Simulation summary

Ag2MnCl6 (R-3) by r²SCAN+U+rVV10 → electric field gradient V_zz at Ag 7.35 ×10²¹ V/m², EFG asymmetry parameter η at the Ag site 0.00, electric field gradient V_zz at Mn 0.087 ×10²¹ V/m², EFG asymmetry parameter η at the Mn site 0.00, magnitude of the Mn quadrupole coupling constant 0.693 MHz, maximum manganese nuclear quadrupole resonance (NQR) frequency 0.208 MHz
C14H18Cl2N2O2 (P-1) by r²SCAN+rVV10 → CBM effective mass 3.70 m0
PaRuP (P-6m2) by r2SCAN → PDOS(E_F) of protactinium 6d orbitals per eV per atom of Pa 0.32, PDOS(E_F) of protactinium 5f orbitals per eV per atom of Pa 0.57, PDOS(E_F) of ruthenium 4d orbitals per eV per atom of Ru 0.29, PDOS(E_F) of phosphorus 3p orbitals per eV per atom of P 0.18
SrAl5 (P6/mmm) by r2SCAN → real part of the dielectric function at 633 nm -12, imaginary dielectric function ε_2(633 nm) 27
Sr2FeIr (R3m) by r²SCAN+rVV10 (remark: metallic, and in good metals electrons carry most of the heat) → K/G 2.45, longitudinal acoustic velocity 2.90 km/s, transverse wave speed c_T 1.49 km/s, average sound speed v_avg 1.67 km/s, Debye temperature θ_D 158 K, minimum lattice thermal conductivity κ_min 0.33 W m⁻¹ K⁻¹
Ir3In7 (Im-3m) by r2SCAN → intraband plasma frequency 2.89 eV, root-mean-square Fermi velocity 4.21 ×10⁵ m/s, ρ·λ 26.1 ×10⁻¹⁶ Ω m²
RbPuF6 (R-3) by r2SCAN → magnetic moment 0.38 Bohr magnetons per atom
C8H11ClCoN3O5P (C2/m) by r²SCAN+rVV10 → oxygen 2p occupation number per atom 5.0, centre of gravity of the occupied O 2p states with respect to the top of the valence band -4.82 eV, nitrogen 2p occupation number per atom 3.0, centre of gravity of the occupied N 2p states with respect to the top of the valence band -6.01 eV, hydrogen 1s occupation number per atom 0.5, centre of gravity of the occupied H 1s states with respect to the top of the valence band -7.73 eV
C8H8CuN2O6 (P2_1/c) by r²SCAN+rVV10 → C44 10.7 GPa, C55 7.6 GPa, C66 16.0 GPa, C15 -2.3 GPa, C25 5.6 GPa, C35 -6.1 GPa
Hf3Cu2Al3 (Cmcm) by r2SCAN → volume per atom 16.9 Å3/atom
Nb2PdGa (P4/mmm) by r2SCAN → electric field gradient V_zz at Nb -2.90 ×10²¹ V/m², EFG asymmetry parameter η at the Nb site 0.86, magnitude of the Nb quadrupole coupling constant 22.4 MHz, maximum niobium nuclear quadrupole resonance (NQR) frequency 3.50 MHz, electric field gradient V_zz at Pd -5.76 ×10²¹ V/m², EFG asymmetry parameter η at the Pd site 0.00
Sr2LaNpO6 (P2_1/c) by r2SCAN → hull distance 20 meV per atom, E_coh 6.28 eV per atom, density 6.62 g/cc, formation energy E_f calculated with spin–orbit coupling (SOC) -3.408 eV per atom
ScInTe3 (Cmc2_1) by r²SCAN+rVV10 → magnitude of the In quadrupole coupling constant 81.6 MHz, maximum indium nuclear quadrupole resonance (NQR) frequency 13.1 MHz
C14H18O7 (P21) by r²SCAN+rVV10 → mean net atomic charge of C from Bader analysis 0.39 e, mean net atomic charge of H from Bader analysis 0.15 e, mean net atomic charge of O from Bader analysis -1.18 e
PaFeH6 (R-3m) by r2SCAN → volume per atom 7.3 Å3/atom
Y2PdSn4 (Amm2), 119Sn Mössbauer spectrum by r2SCAN → average isomer shift relative to CaSnO3 or SnO2 1.97 mm/s